(101) surface of α-cristobalite SiO$_{2}$ with 4.9 Q³ silanols/nm², band of the umbrella of CH3 bonded to Si (3 modes per cell) at the reacting site before the step O-SiMe3* + Si2Cl6 → O-Si(SiCl3)Cl2* + SiMe3Cl (earlier: SiMe3(NMe2) binds at O-H and loses NMe2 as HNMe2; SiCl3 = trichlorosilyl), 1.6 nm² cell / rev-vdW-DF2 (remark: such values missed their lab check in r2SCAN+rVV10) / harmonic freq. (intensity-weighted avg.) 1243 1/cm